DFT results

formula & space group & functional & density of states within about 0.2 eV of the Fermi level [states/eV per atom] \\
\hline
Si₂CGe & P4̄m2 & DFT-PBEsol & 0.124 \\